Simulation summary

the reaction PtF6(g) + 3 HCOOH(g) → Pt(s) + 3 CO2(g) + 6 HF(g) / optB88-vdW//rev-vdW-DF2 (remark: this method missed its lab check, putting depositions too far uphill) / electronic reaction energy -8.36 eV / reaction free energy with each gas at 1 bar (200 °C) -11.63 eV / reaction free energy with each gas at 1 bar (300 °C) -12.27 eV / reaction free energy with each gas at 1 bar (400 °C) -12.92 eV
the reaction Ni(acac)2(g) + 16 H2O(g) → Ni(s) + 10 CO2(g) + 23 H2(g), acac: acetylacetonate / rev-vdW-DF2 (remark: this method missed its lab check, putting depositions too far uphill) / electronic reaction energy 8.68 eV / reaction free energy with each gas at 1 bar (200 °C) -3.99 eV / reaction free energy with each gas at 1 bar (300 °C) -5.76 eV / reaction free energy with each gas at 1 bar (400 °C) -7.58 eV
the reaction Mo(C6H6)2(g) + 4 SiH3Cl(g) → MoSi2(s) + C6H6(g) + 2 SiCl2(g) + 3 C2H2(g) + 6 H2(g) / optB88-vdW//rev-vdW-DF2 (remark: this method missed its lab check, putting depositions too far uphill) / electronic reaction energy 6.70 eV / reaction free energy with each gas at 1 bar (200 °C) 1.53 eV / reaction free energy with each gas at 1 bar (300 °C) 0.56 eV / reaction free energy with each gas at 1 bar (400 °C) -0.41 eV
reaction of WO2Cl2 gas with 3 CH3CH(CH3)OH gas to form solid tungsten, 3 CH3C(CH3)O(g), 2 HCl(g) and 2 H2O(g) / optB88-vdW//rev-vdW-DF2 (remark: this method missed its lab check, putting depositions too far uphill) / electronic reaction energy 3.22 eV / reaction free energy with each gas at 1 bar (200 °C) 0.62 eV / reaction free energy with each gas at 1 bar (300 °C) 0.15 eV / reaction free energy with each gas at 1 bar (400 °C) -0.32 eV